{"compound": "MnFe2Co2", "space_group": "No. 12", "system": "(001)-oriented surface, 13.3 Å film", "method": "PBEsol", "net magnetic moment μ [μB per atom]": 2.16}